Simulation summary

formula; system; theory; bond length Zr–O(phenolic) [angstrom]; zirconium–ring nitrogen bond length [angstrom]; Zr–OH bond length [angstrom]; minimum Zr–O(H2O) bond distance [angstrom]; longest Zr–water bond distance [angstrom]
[Zr(C9H6NO)(OH)(H2O)4]²⁺(aq); "distorted pentagonal bipyramidal, singlet, ligand bound by 1 phenolic O and 1 ring N; ligand, in any protonation state: 8-hydroxyquinolinate"; B3LYP-D4/C-PCM with no outer waters; 2.064; 2.363; 1.917; 2.255; 2.317